La2GaSn (P21/m) | r2SCAN | V/N: 30.3 Å³ per atom
CuScSnS3 (Pnma) | r2SCAN | V/N: 20.9 Å³ per atom
BaPuO2 (R-3m) | r²SCAN+U | V/N: 18.0 Å³ per atom
CoNi$_{3}$P$_{2}$ (Ibam, No. 72) | r2SCAN | V/N: 11.1 Å³ per atom
LaY$_{2}$Pt$_{4}$ (Immm, No. 71) | r2SCAN | V/N: 22.5 Å³ per atom
BaSr2CuF8 (P-1) | r²SCAN+U | V/N: 16.3 Å³ per atom
CaZn$_{3}$Si (Imma, No. 74) | r2SCAN | V/N: 18.2 Å³ per atom
Na$_{4}$Sc$_{3}$InS$_{8}$ (R$\bar{3}$m, No. 166) | r2SCAN | V/N: 20.4 Å³ per atom
Rb2HgGa2Cl6 (P-1) | r²SCAN+rVV10 | V/N: 33.2 Å³ per atom
LaRu$_{2}$Ga$_{2}$ (I4/mmm, No. 139) | r2SCAN | V/N: 18.8 Å³ per atom
Rb$_{3}$AcNp$_{2}$O$_{9}$ (P$\bar{3}$m1, No. 164) | r2SCAN | V/N: 17.3 Å³ per atom
Cs$_{3}$Sr$_{2}$NpSe$_{6}$ (C2/m, No. 12) | r²SCAN+rVV10 | V/N: 34.7 Å³ per atom